Formula & Symmetry & Case & Theory & Remark & E_surf [J m-2] \\
\hline
NiAs-type BaO & P6_3/mmc, hexagonal & (10-12) facet & r2SCAN & - & 0.65 \\
Sc2CoAl8 & P4/mmm, tetragonal & (113) facet, spin-paired calculation & r2SCAN & - & 1.56 \\
Ti4SiN2 & Cmcm, orthorhombic & (131) facet & PBEsol & - & 2.17 \\
YBiO3 & R3c, rhombohedral & (11-20) facet & r2SCAN & perhaps lowered by a distortion & 0.88 \\